Computed values

crystal; space group; system; functional; remark; result; observed
rhombohedral In4PAs3; R3m; -; GFN1-xTB (tight binding); -; elastic stiffness constant C44 13.20 GPa; -
rhombohedral TaNbV3Mn; R3m; -; MACE-MPA-0 (machine-learned potential); -; "polycrystalline shear modulus in the Voigt-Reuss-Hill approximation 86.65 GPa; VRH-averaged elastic modulus E 229.4 GPa; elastic stiffness constant C11 322.0 GPa; elastic stiffness constant C12 145.2 GPa; elastic stiffness constant C13 167.3 GPa; elastic stiffness constant C33 357.9 GPa"; -
rutile (titanium dioxide); -; -; GW (G0W0 from PBEsol); -; computed electronic band gap 3.26 eV; band gap 3.0 eV (rutile, bulk)
hexagonal MgBi2; P6/mmm; -; DFT-PBE; -; "ρ 8.029 g/cm3; mean nearest-neighbour distance 3.278 Å; a-axis lattice constant 5.651 Å; unit cell dimension c 3.308 Å; average Mg-site bond length (14 nearest neighbors) 3.608 Å"; -
trigonal WMoSSe3; P3m1; -; MS2; doubtful: it includes the strain energy of another functional's geometry; E_form -0.67 eV atom⁻¹; -
monoclinic SrSn3O4; Cm; in the CdSn3O4 lattice; DFT (LDA); -; computed electronic band gap 0.76 eV; -
trigonal WMo3S7Te; P3m1; -; MACE-MPA-0+D3(BJ) (machine-learned potential); -; lowest q = 0 optical phonon frequency ν_opt (minus sign if imaginary) 14.11 1/cm; -
trigonal LiAuSn2; P-3m1; uniaxially strained by -1.5% along [0001]; DFT (r2SCAN); -; "DOS within ~0.2 eV of E_F 0.333 states/eV per atom; avg. Fermi velocity v_F 10.16 10⁵ m/s"; -
trigonal VPtSSe3; P3m1; biaxially strained by +1.6% in the (0001) plane, cell otherwise fixed; DFT (LDA); -; computed electronic band gap 0.00 eV; -
cinnabar-type mercury telluride; -; pressure: 1 GPa; DFT-PBEsol; -; lowest q = 0 optical phonon frequency ν_opt (minus sign if imaginary) 24.38 1/cm; -
Cs2CoS2; Ibam; -; DFT-PBEsol; -; "ρ 4.349 g/cm3; mean nearest-neighbour distance 2.696 Å; a-axis lattice constant 7.249 Å; lattice constant b 13.66 Å; unit cell dimension c 5.999 Å; average Co-site bond length (4 nearest neighbors) 2.270 Å"; -
t-zirconia; -; -; DFT-PBEsol; -; "a-axis lattice constant 3.585 Å; unit cell dimension c 5.178 Å; ρ 6.149 g/cm3; mean nearest-neighbour distance 2.074 Å; minimum distance from Zr to its nearest neighbors 2.074 Å; maximum distance from Zr to its first-shell neighbors 2.074 Å"; a = 5.11 Å (tetragonal, face-centred fluorite-type cell), density 6.1 g/cm³ (tetragonal)
trigonal Hg2SSe; P3m1; biaxially strained by -2.4% in the (0001) plane; Stillinger-Weber (force field); -; "strain energy 9.726 meV per atom; half-trace of the in-plane stress tensor (compression negative) -2.486 GPa"; -
tetragonal ScInAlN3; I4mm; -; DFT (LDA); -; volume 10.6 Å3/atom; -
hexagonal Ba2CuTe3; P-6; -; DFT-PBE; -; E_form -0.83 eV atom⁻¹; -
Sc3GaO6; R3; -; DFT (r2SCAN); -; conduction-band effective mass 1.74 m_0; -